DFT results

iPrOH adsorbed on hydroxylated monoclinic HfO2(-111), with 2.3 terminal OH and 2.3 bridging OH per nm², coverage 0.76 per nm², intact by HSE06-D3//r2SCAN+rVV10 (remark: not checked against measurements) => adsorption energy (negative if bound) -1.51 eV
NMe3 adsorbed on α-cristobalite SiO2(101) with 4.9 single silanols per nm², coverage 0.61 × 10¹⁴ cm⁻², molecular state by ωB97M-V//r2SCAN+rVV10 (remark: the same calculation in r2SCAN+rVV10 missed its lab check) => adsorption energy (negative if bound) -0.81 eV
SiMe3Cl adsorbed on bare Si(100), with buckled dimers (p(2×2)), coverage 0.85 × 10¹⁴ cm⁻², molecular state by RPA+rSE@PBEsol//r2SCAN+rVV10 (remark: not checked against measurements; at best metastable, as a reacted form is lower in r2SCAN+rVV10) => adsorption energy (negative if bound) -0.59 eV
CH3Cl adsorbed on Ru(0001) by rev-vdW-DF2 (remark: this method missed its lab check) => adsorption energy E_ads (negative = bound) -0.66 eV, formation energy relative to CH4(g), HCl(g) and H2(g) 0.19 eV
CH4 adsorbed on hydroxylated α-Al2O3(0001), with 15.3 bridging OH per nm², coverage 0.73 per nm², intact by HSE06-D3//r2SCAN+rVV10 (remark: not checked against measurements) => adsorption energy (negative if bound) -0.19 eV
tBuOH adsorbed on bare Mo(110), coverage 0.89 × 10¹⁴ cm⁻², molecular state by vdW-DF2 (remark: the same calculation in r2SCAN+rVV10 missed its lab check) => adsorption energy (negative if bound) -0.72 eV
Ti(NMe2)4 adsorbed on β-Si3N4(0001) with 6.0 OH and 6.0 NH per nm², coverage 0.67 per nm², intact by RPBE-D3//r2SCAN+rVV10 (remark: not checked against measurements; the surface is metastable, as it has a lower form; at best metastable, as a reacted form is lower in r2SCAN+rVV10) => adsorption energy (negative if bound) -0.87 eV
Al(N(CH3)2)2F on Al/Co-terminated CoAl(110) by r2SCAN+rVV10//rev-vdW-DF2 (remark: the same calculation in rev-vdW-DF2 missed its lab check; the slab's lower magnetic state isn't used) => adsorption energy E_ads (negative = bound) -2.70 eV, energy of formation from Al(s), CH4(g), NH3(g), HF(g) and H2(g) -0.26 eV
Ti(N(CH3)2)2Cl2 adsorbed on Si-terminated C54-TiSi2(111) by RPBE//rev-vdW-DF2 (remark: the same calculation in rev-vdW-DF2 missed its lab check) => adsorption energy E_ads (negative = bound) 0.17 eV, energy of formation from Ti(s), CH4(g), NH3(g), HCl(g) and H2(g) 1.21 eV